First-principles data

At the DFT (PBEsol) level, AlInGa4As6 (Cm) (+1.2% biaxial strain in the (001) plane) shows a mean electron effective mass of 0.02 m_e.